{"compound": "zinc-blende aluminum antimonide", "system": "point defect C_i", "method": "DD-RSH-CAM", "remark": "a lower state may be missing; a charge may not be stable; unreliable, as a larger cell changes the relaxation energy greatly; this method missed its lab check on levels", "relaxation energy E_rel (hole capture, initial charge -1) [eV]": 0.38}
{"compound": "a-InGaO (In:Ga = 1:2)", "system": "O atom (bonded to 2 In and 2 Ga; 3.86 Å from the defect) at interstitial H (charge +1; as a hydroxyl; nearest metals Ga at 2.2 Å, Ga at 2.4 Å, Ga at 2.7 Å, Ga at 2.7 Å and Ga at 2.8 Å)", "method": "r²SCAN", "remark": "not checked against measurements; a learned potential made the glass; includes a lasting rearrangement of the glass; without the cell's charged background, about 0.2 eV higher per unit of positive charge; with the core hole its sign may differ", "O 1s binding energy shift without final-state effects, relative to the O average in the defect-free film [eV]": -0.09, "initial-state oxygen 1s core-electron binding energy minus that of the same atom without the defect [eV]": -0.05}
{"compound": "hydroxylated ZrO2 (monoclinic) (-111), 4.5 bridging OH/nm^2", "system": "reaction O-H* + ZrBr4 → O-ZrBr3* + HBr (first ligand exchange), 1.33 nm² cell", "method": "transition-state theory on rev-vdW-DF2//r2SCAN+rVV10", "remark": "r2SCAN+rVV10 missed its lab check on barriers; the products lie above the transition state", "log10(k/s⁻¹) from the adsorbed state at 100 °C": 3.1, "log10(k/s⁻¹) from the adsorbed state at 200 °C": 5.0, "log10(k/s⁻¹) from the adsorbed state at 300 °C": 6.2, "log10(k/s⁻¹) from the adsorbed state at 400 °C": 7.1}
{"compound": "sinoite (disilicon dinitride oxide)", "system": "Al_Si-O_N complex, charge +1, spin 1/2, about C1 symmetry", "method": "r2SCAN on HSE06 geometries", "combined contribution of all aluminum atoms to the net spin magnetisation [electrons]": -0.01, "combined contribution of all nitrogen atoms to the net spin magnetisation [electrons]": 0.92, "combined contribution of all oxygen atoms to the net spin magnetisation [electrons]": 0.11, "combined contribution of all silicon atoms to the net spin magnetisation [electrons]": -0.02}